Cd3Pd3Zn2 (space group Immm) / GGA-PBEsol / incompressibility 126 GPa
CaCdAsH (space group P63mc) / SevenNet-0 (machine-learned potential) / incompressibility 42 GPa
NaLiCs2S2 (space group C2/m) / PET-OMAD-S (machine-learned potential) / incompressibility 16 GPa
AgLaZnIn2 (space group I4mm) / SevenNet-0 (machine-learned potential) / incompressibility 58 GPa
ThMgN2 (space group Pmmn, #59) / GGA-PBEsol / incompressibility 104 GPa
Pb5S2Se3 (space group R-3m) / PET-OMAD-S (machine-learned potential) / incompressibility 50 GPa
GaFe5 (space group C2/m, #12) / PET-OMat-S (machine-learned potential) / incompressibility 138 GPa
In4P2AsSb (space group I-42m, #121) / PET-OMAD-S (machine-learned potential) / incompressibility 54 GPa
GaIn3Te2S2 (space group Cm, #8) / HSE06+D3(BJ) / incompressibility 29 GPa
W3ZrO8 (space group P1, #1) / PET-MAD-S 1.6 (machine-learned potential) / incompressibility 232 GPa
Hf3AgCu2 (space group P4/mmm) / SevenNet-l3i5 (machine-learned potential) / incompressibility 122 GPa
Ir3Ti (space group R-3m, #166) / GGA-PBEsol / incompressibility 329 GPa